According to r2SCANh, Fe₈VO₃₂P₇ (space group P1, #1) has a band gap calculated with the r2SCANh hybrid functional of 3.63 eV and an offset of the lowest direct bandgap above the fundamental bandgap with the r2SCANh hybrid functional of 0.02 eV.
According to DFT-HSE06, AlHgSbTe (space group R3m, #160) has a calculated lowest direct bandgap of 0.96 eV and a calculated energy gap including spin-orbit interaction of 0.68 eV.
At the DFT-r2SCAN level, perovskite ScPrO₃ shows a mass per unit volume of 5.91 g/cm³ and an energy above the lowest-energy combination of other phases of -60 meV atom⁻¹. In the lab, ScPrO3 (Pnma) shows a density of 5.965 g/cm³ (perovskite, from unit-cell volume).
According to r2SCAN+rVV10, In2O(PO4) (space group P-1) has a mass per unit volume of 5.72 g/cm³, an energy above the lowest-energy combination of other phases of -22 meV atom⁻¹ and an atomization energy per atom of 5.04 eV/atom.